[rev-vdW-DF2//r2SCAN+rVV10] α-Al₂O₃(0001), hydroxylated, 15.3 bridging OH groups/nm², reaction O-SiMe3* + TiCl4 → O-TiCl3* + SiMe3Cl (inhibitor's displacement; following O-H* + SiMe3(NMe2) → O-SiMe3* + HNMe2; the grafted Si is bonded to one O of the surface), lateral cell area of 1.37 nm² (remark: not checked against measurements; other bonds change too): surface reaction barrier from the adsorbed reactant, E_act = 1.04 eV, transition-state energy relative to the separated reactants = 0.51 eV, reverse activation barrier measured from the adsorbed final state = 0.75 eV, overall energy barrier including desorption (largest rise from any state to a later one) = 1.04 eV
[GGA-PBEsol] Cs₂In₃ (I4/mmm, No. 139), r²SCAN geometry (remark: its Fermi surface is small, so slight doping could change this greatly; it has a gap, or nearly one, in some functional, so may be no metal): Fermi velocity averaged over the Fermi surface = 4.87 ×10⁵ m/s
[r2SCAN+rVV10] a free-standing (010) film of 6 cation layers cut from polar orthorhombic (Pca21) HfO2, polar axis c, with 2 × (O replaced by NH) on each face per 26 Å² cell (remark: not checked against measurements; sensitive to the arrangement of H; the k-mesh can miss a band edge): EA (bulk band edge, mean of both faces) = 0.96 eV
[HSE06-D3(BJ)//r2SCAN+rVV10] otherwise clean Si(001)-2×1, with one C atom just under the site, reaction H* + H* → H2(g) (recombinative desorption) at the two atoms of one dimer (Si-H and Si-H), 2.36 nm² cell (remark: not checked against measurements): ΔE_rxn (separated products) = 2.28 eV, energy of reaction to the adsorbed products (desorption not included) = 2.18 eV, E_des (product) = 0.10 eV
[DD-r2SCAN] diamond cubic silicon (Fd-3m, No. 227), interstitial W (Wᵢ), M_tot = 1 μ_B at q = +1, M_tot = 0 μ_B at q = 0 (remark: from an extrapolated curve; such barriers missed their lab check, and real ones can be far lower): classical activation energy for hole capture at charge 0, from the CC diagram = 0.21 eV
[rev-vdW-DF2] reaction 7/4 NiSi2(s) + SiH3N(CH3)2(g) → 1/4 Si3N4(s) + 7/4 NiSi(s) + 2 SiC(s) + 9/2 H2(g) (remark: not checked against measurements): ΔE_rxn (electronic) = -2.16 eV, reaction Gibbs energy at 200 °C with all gaseous species at partial pressures of 1 bar = -4.37 eV, reaction Gibbs energy at 300 °C with all gaseous species at partial pressures of 1 bar = -4.69 eV, reaction Gibbs energy at 400 °C with all gaseous species at partial pressures of 1 bar = -5.01 eV
[PBE0-D3(BJ)//ωB97X-D3(BJ)] gas-phase dissociative ionization e⁻ + Mg(OH)(OiPr) → Mg(OiPr) + OH⁺ + 2 e⁻ (remark: not checked against measurements): 0 K thermochemical limit for the reaction = 17.31 eV
[B2GP-PLYP-D3(BJ)//ωB97X-D3(BJ)] gaseous Hf(SiH3)Cl3, name: trichloro(silyl)hafnium (remark: not checked against measurements): vertical IE = 9.66 eV, adiabatic ionization potential = 8.92 eV, EA_vert = 0.88 eV, adiabatic electron affinity (AEA) = 1.24 eV, VDE of the anion = 1.90 eV
[RPBE] MgCu4In (F-43m) (remark: not checked against measurements): ρ₀λ product (constant mean free path approximation) = 8.69 ×10⁻¹⁶ Ω m²
[GGA-PBEsol] tungsten (W) (Im-3m, No. 229), W-site Ti impurity at the edge dislocation (b = 1/2⟨111⟩), 1/2⟨111⟩(110) slip system, dislocation line along ⟨112⟩, one defect every 7.7 Å along the dislocation: d_NN(Ti) at the dislocation core = 2.71 Å, Löwdin Q(Ti), core site = 0.36 e, distance from the dislocation core center to the most stable site = 1.7 Å, excess Voronoi volume of its most stable site in the clean dislocation core = 16.7 %
[CCSD(T)//ωB97X-D3(BJ)] gaseous As(OEt), name: ethoxoarsenic (remark: not checked against measurements): vertical IE = 8.11 eV, adiabatic ionization potential = 7.84 eV, EA_vert = 0.74 eV, adiabatic electron affinity (AEA) = 0.87 eV, VDE of the anion = 0.95 eV
[r2SCAN meta-GGA] CaSi2 (R-3m), Ca-Si divacancy (remark: not checked against measurements; uses lower magnetic states in which it wasn't relaxed): in-plane migration volume ΔV_m (basal plane) = -10.5 Å^3, Vineyard attempt frequency in the basal plane = 67 THz, unstable-mode frequency (magnitude) at the saddle point for a jump in the ab plane = 3.6 THz